## zinc blende CdS
HSE06 results
calculated smallest direct band-gap energy E_g,dir: 2.14 eV
measured: band gap 2.42 eV (sphalerite, 298 K)

## trigonal BaSrNb4N8 in P-31m, trigonal
HSE06 results
calculated smallest direct band-gap energy E_g,dir: 3.42 eV

## trigonal BiRu2O6 in P-31m, trigonal
r2SCAN results
calculated smallest direct band-gap energy E_g,dir: 0.28 eV

## CsCl-type CsF in Pm-3m
HSE06 results
calculated smallest direct band-gap energy E_g,dir: 7.99 eV

## Li2FeI4 in P-42m
HSE06 results
calculated smallest direct band-gap energy E_g,dir: 3.38 eV

## α-MgAgSb
r2SCAN results
calculated smallest direct band-gap energy E_g,dir: 0.63 eV

## trigonal SrRe2O8 in P-3m1, trigonal
r2SCAN results
calculated smallest direct band-gap energy E_g,dir: 4.55 eV

## orthorhombic SiTe in Cmc2_1, orthorhombic
HSE06 results
calculated smallest direct band-gap energy E_g,dir: 1.05 eV
calculated E_g (with SOC): 0.91 eV
measured: SiTe (amorphous): optical gap 1.24 eV (mobility edge to mobility edge transition, pump-probe reflectivity)

## scheelite-type CaWO4
r2SCAN results
calculated smallest direct band-gap energy E_g,dir: 4.58 eV

## tetragonal SrLaAlO4 in I4mm, tetragonal
HSE06 results
calculated smallest direct band-gap energy E_g,dir: 4.82 eV
calculated E_g (with SOC): 4.58 eV
theoretical density: 5.98 g/cm³
energy relative to competing phases: 7 meV/atom
measured: SrLaAlO4 (tetragonal, I4/mmm): density 5.93 g/cm³

## tetragonal MgCdSn2P4 in I-4, tetragonal
HSE06 results
calculated smallest direct band-gap energy E_g,dir: 1.67 eV
calculated E_g (with SOC): 1.66 eV

## rhombohedral Ba3In4O9 in R32, rhombohedral
HSE06 results
calculated smallest direct band-gap energy E_g,dir: 3.08 eV
calculated E_g (with SOC): 3.08 eV